Simulation summary

Q: What does DFT (r2SCAN) give for the (112) surface of SrGe2 (I41/amd)?
A: The surface energy is 0.51 J/m².